Calculations on the reactant complex of the gas-phase ligand exchange ScCp3 + AlCl3 → ScCp2Cl + AlCpCl2 (spin multiplicity 1) with ωB97X-D3(BJ) yield a Al-C distance (bond that the reaction forms) of 2.14 Å and a Al-C Mayer bond order (bond that the reaction forms) of 0.67.
With transition-state theory with Eckart tunneling on PW6B95-D3(BJ)//ωB97X-D3(BJ), we obtain for the abstraction reaction Ni(TMEDA)Cl2 + NH2 -> Ni(CH3N(CH3)CH2CHN(CH3)CH3)Cl2 + NH3 (gas phase) (tmeda: tetramethylethylenediamine) (remark: not checked against measurements; spin-contaminated) a log10 of the rate constant in cm³ molecule⁻¹ s⁻¹ (100 °C, high-pressure limit) of -24.6, a log10 of the rate constant in cm³ molecule⁻¹ s⁻¹ (200 °C, high-pressure limit) of -22.4, a log10 of the rate constant in cm³ molecule⁻¹ s⁻¹ (300 °C, high-pressure limit) of -20.9 and a log10 of the rate constant in cm³ molecule⁻¹ s⁻¹ (400 °C, high-pressure limit) of -19.9.